DFT results

PBE run on ZnCdSeS (space group Pmm2, orthorhombic), periodic 3/3 multilayer finished: mean interatomic distance between sulfur and its 4 nearest neighbouring atoms = 2.480 Å
r2SCAN run on Zn₃Hg₂CdS₆ (space group Cm, monoclinic) finished: mean interatomic distance between sulfur and its 4 nearest neighbouring atoms = 2.452 Å